Formula, Space group, System, Theory, Remark, Principal ⁷³Ge hyperfine value (smallest in size) [MHz], Principal ⁷³Ge hyperfine value (middle in size) [MHz], Principal ⁷³Ge hyperfine value (largest in size) [MHz]
hexagonal germanium(IV) oxide, -, "vacancy–hydrogen defect pair (V_O–H_i), charge 0, spin 1/2, about C1 symmetry, nucleus: Ge with 3 O at 1.78 to 2.17 Å, 2.78 Å from the atom with the most spin", DFT-HSE06, this charge is never the stable one; the isotropic part lacks core polarization, -619, -622, -629
zinc blende Si0.5Ge0.5, "F-43m, No. 216", "nitrogen dopant on a silicon site (N_Si), an ordered alloy, charge 0, spin 1/2, about Td symmetry, nucleus: Ge with 4 Si at 2.40 to 2.43 Å, 4.1 Å from the atom with the most spin, mean of 12 alike", DFT-HSE06, the isotropic part lacks core polarization, -8.95, -9.22, -10.5
Ge (germanium), -, "vacancy (V_Ge), at the measured lattice, charge -1, spin 1/2, about Cs symmetry, nucleus: Ge with 4 Ge at 2.45 to 2.49 Å, 2.49 Å from the atom with the most spin", DFT-HSE06, probably depends on the cell's size; sensitive to the k-mesh; the isotropic part lacks core polarization, -6.85, -7.64, -11.8
α-aluminum(III) oxide, "R-3c, No. 167", "germanium–hydrogen defect pair (Ge_Al–H_i), charge -1, spin 1/2, about C3 symmetry, nucleus: Ge with 1 H at 1.48 Å and 3 O at 1.95 Å, part of the defect and with the most spin", DFT-HSE06, the isotropic part lacks core polarization, -1164, -1164, -1214